* yttrium zirconium nitride (Y2ZrN3) (I4/mmm, no. 139), neutral oxygen at an interstitial site (O_i), 30-atom cell, chemical potentials of the pure elements: optB88-vdW (remark: doubtful: it includes the strain energy of another functional's geometry) formation enthalpy -1.58 eV
* strontium gallium aluminum sulfide (SrGaAlS4) (P4/nbm, no. 125), (100) facet, 11.0 Å thick film: rev-vdW-DF2 CBM depth below vacuum 3.94 eV
* SnZnCs2Te3Se (Cm, no. 8): DFT (PBEsol) bulk modulus B_0 18 GPa
* RaCrS2, (001) film, about 9 Å thick (on the ordered crystal's own axes), with O for the outermost S: HSE06 hybrid DFT DOS within ~0.2 eV of E_F 0.077 states/eV per atom, spin polarization near E_F 97.60 %, largest local magnetic moment (spin contribution) 2.882 μB